First-principles data

Formula & Symmetry & Method & net spin moment [μ_B/atom] \\
\hline
UCr$_{2}$Rb$_{2}$S$_{6}$ & C2/m & r2SCAN+rVV10 & 0.7 \\
Co$_{12}$Fe$_{4}$Y$_{4}$B$_{3}$C & P$\bar{6}$m2 & DFT-r2SCAN & 0.0 \\
NiCuK$_{2}$F$_{6}$ & P4/mmm & r2SCAN+U & 0.1 \\
ScCoSn & Pnma & DFT-r2SCAN & 0.0 \\
CoFe$_{2}$Ti & F$\bar{4}$3m & DFT-r2SCAN & 1.3 \\
U$_{2}$AgNa$_{2}$Se$_{6}$ & C2/m & r2SCAN+rVV10 & 0.0 \\
GaWMn$_{2}$ & Fm$\bar{3}$m & DFT-r2SCAN & 1.3 \\
La2In2Ge & Cmcm & DFT-r2SCAN & 0.1 \\